| compound | symmetry | case | theory | remark | result |
|---|---|---|---|---|---|
| SnAg4Pt | C2/m, #12 | - | PBEsol | - | minimum optical phonon frequency ω_min at the Γ point (imaginary modes negative) 62.66 cm-1 |
| InKCl3 | R3, #146 | - | PBEsol | - | minimum optical phonon frequency ω_min at the Γ point (imaginary modes negative) 54.23 cm-1; ⟨ε∞⟩ 3.542; long-wavelength index of refraction (isotropic average) 1.882 |
| SnVO2 | R-3m, #166 | - | PBEsol | - | minimum optical phonon frequency ω_min at the Γ point (imaginary modes negative) 55.37 cm-1 |
| Ti3Se4Te2 | P3m1, #156 | at the lattice parameters of Hf3Se4Te2 | r²SCAN+D3(BJ) | - | minimum optical phonon frequency ω_min at the Γ point (imaginary modes negative) 14.35 cm-1 |
| RbMg4SbBi2 | P4/mmm, #123 | - | r2SCAN | - | minimum optical phonon frequency ω_min at the Γ point (imaginary modes negative) 43.67 cm-1 |
| MoSiGe | P3212, #153 | - | PBEsol | - | minimum optical phonon frequency ω_min at the Γ point (imaginary modes negative) 149.9 cm-1 |
| AlIrRuHf | F-43m, #216 | uniaxial [111] strain of +2% | PBEsol | - | minimum optical phonon frequency ω_min at the Γ point (imaginary modes negative) 164.2 cm-1 |
| Co4PtSc | F-43m, #216 | - | r2SCAN | - | minimum optical phonon frequency ω_min at the Γ point (imaginary modes negative) 113.4 cm-1 |
| RbKAlF5 | Pmmm | - | SevenNet-0 (machine-learned potential) | - | minimum optical phonon frequency ω_min at the Γ point (imaginary modes negative) 72.72 cm-1 |
| Al2GaNiAg2Ti3 | Amm2, #38 | - | PBEsol | - | minimum optical phonon frequency ω_min at the Γ point (imaginary modes negative) 90.87 cm-1 |
| TaP | Cmcm, #63 | - | HSE06 | doubtful | minimum optical phonon frequency ω_min at the Γ point (imaginary modes negative) 50.04 cm-1 |
| CaMgSi | P4/nmm | - | PBEsol | - | minimum optical phonon frequency ω_min at the Γ point (imaginary modes negative) 138.4 cm-1 |
| Ga2Pt3Sr | P6/mmm, #191 | - | PET-OMAD-S (machine-learned potential) | - | minimum optical phonon frequency ω_min at the Γ point (imaginary modes negative) 53.64 cm-1 |
| BiY2O2 | I4/mmm, #139 | biaxially strained by -2.4% in the (100) plane | r2SCAN | - | minimum optical phonon frequency ω_min at the Γ point (imaginary modes negative) 65.44 cm-1 |
| CdAlSiN3 | P21 | - | PBEsol | - | minimum optical phonon frequency ω_min at the Γ point (imaginary modes negative) 110.7 cm-1 |
| Ti2Zn | P-62m | - | HSE06 | doubtful: it relaxed to a cell whose proportions differ from the given one's by over 8% | minimum optical phonon frequency ω_min at the Γ point (imaginary modes negative) 128.3 cm-1 |